Sb2O3 (Pccn)
functional: r2SCAN+rVV10
density: 5.94 g/cm³
energy above competing phases: -35 meV/atom
cohesive energy: 4.28 eV/atom
expt.: density 5.67 g/cm³ (valentinite, listed as specific gravity); Sb2O3 (phase not stated): cohesive energy 4.14 eV per atom (heats of formation)

AgAl(SO4)2 (C2/m)
functional: DFT (r2SCAN)
formation energy: -1.71 eV/atom

Th2Au2Sn (Cmmm)
functional: DFT (r2SCAN)
formation energy: -0.75 eV/atom

LaY3S6 (P21/m)
functional: DFT (r2SCAN)
shear modulus: 35 GPa
Young's modulus: 91 GPa

Ta3Os3Be2Si (P-62m), interstitial Cu
functional: DFT (r2SCAN)
binding energy of one added Cu atom: -3.04 eV
volume that one added Cu atom takes up: 16.0 Å³
change of the cell's net moment with one Cu atom added: 0.00 μB

aluminum oxyhydroxide (AlO(OH)) (R3m)
functional: HSE06+D3
formation energy: -2.43 eV/atom
expt.: AlO(OH) (boehmite): formation enthalpy -996.1 kJ/mol, or -2.581 eV/atom (298 K, recommended value)

Li2FeN2 (Ibam), NSP calculation
functional: r2SCAN+rVV10
shear modulus: 59.4 GPa
Young's modulus: 151 GPa

Na2Mn2O(AsO4)2 (Cm)
functional: r2SCAN+U
formation energy: -1.73 eV/atom

KNaC2 (P213)
functional: DD-r2SCANH
calculated band gap: 7.02 eV

Ag3ReO5 (R-3)
functional: DFT (r2SCAN)
volume: 17.0 Å³/atom

potassium hexafluororhodate(IV) (K2RhF6) (P-3m1)
functional: DFT (r2SCAN)
volume: 14.5 Å³/atom

Th2Co15Al2 (R-3m)
functional: DFT (r2SCAN)
density: 9.27 g/cm³
energy above competing phases: 35 meV/atom
cohesive energy: 4.86 eV/atom
states at Fermi level: 0.64 per eV per atom

TlSr2MnO5 (Ima2)
functional: r2SCAN+U
net magnetic moment: 0.00 μB/atom

MnFeO(AsO4) (C2/c)
functional: a test of r2SCAN+U's magnetic order (no splitting calculated)
mean altermagnetic splitting in HSE06: 0.000 eV

YAlWO6 (P312)
functional: DFT (r2SCAN)
mean energy of the longitudinal polar phonons: 73 meV

NbMnNiBe3 (R3m)
functional: DFT (r2SCAN)
largest atomic moment: 2.90 μB
magnetisation: 0.36 T
size of the spin polarisation at Fermi level: 98 %
lead of parallel spins over the best other order: 75 meV per magnetic atom

Mg5Ni2O8 (Immm)
functional: r2SCAN+U
density: 4.23 g/cm³
energy above competing phases: -2 meV/atom

vanadium(II) chloride (VCl2) (P-31c)
functional: r2SCAN+rVV10
largest atomic moment: 2.40 μB
magnetisation: 0.00 T
lead of parallel spins over the best other order: -113.5 meV per magnetic atom

RbLi2As (Pmmn)
functional: DFT (r2SCAN)
volume: 25.1 Å³/atom

Li2BC (P3m1)
functional: DFT (r2SCAN)
volume: 10.0 Å³/atom

(SCl2)(POCl3) (P21/m)
functional: r2SCAN+D4
density: 2.04 g/cm³
energy above competing phases: 46 meV/atom

Cu3Tc4O12 (Im-3)
functional: DFT (r2SCAN)
volume: 10.6 Å³/atom

LaRuSbO6 (P312)
functional: DFT (r2SCAN)
formation energy: -2.08 eV/atom

Cs2Pr2Mg4Bi7 (R-3m)
functional: the learned potential PET-OMat, at its own relaxed structure and not DFT's
volume in a learned potential, at its own relaxed structure: 37.74 Å³ per atom
formation energy in a learned potential, at its own relaxed structures: -0.449 eV per atom
energy above rivals in a learned potential, at its own relaxed structures: 47 meV per atom

K2Al2Ti3O10 (C2/m)
functional: hybrid DFT (HSE06)
calculated band gap: 3.42 eV

MgInGaO4 (R3m)
functional: DFT (r2SCAN)
bulk modulus: 169 GPa

spinel MgRh2O4
functional: hybrid DFT (HSE06)
calculated band gap: 3.10 eV

Tl2HgSnS4 (I-42m)
functional: an optimally tuned hybrid (PBE-based)
tuned share of exact exchange at short range: 21.9 %
spread of the Wannier function that it's tuned on: 2.73 Å²

aragonite calcium carbonate (Pnma)
functional: DFT-PBE
density: 2.84 g/cm³
energy above competing phases: 23 meV/atom
cohesive energy: 6.08 eV/atom
expt.: density 2.93 g/cm³ (aragonite, mineral specific gravity); CaCO3 (R-3c): cohesive energy 5.908 eV per atom (standard enthalpy of atomisation)

NaCuMn2O6 (Cm)
functional: r2SCAN+rVV10
remark: the magnetic order is undecided
net magnetic moment: 0.40 μB/atom

Mn6SiBC2 (Pmma)
functional: DFT (r2SCAN)
net magnetic moment: 1.47 μB/atom

CsNbI3 (P63/mmc)
functional: DFT-PBE
net magnetic moment: 0.00 μB/atom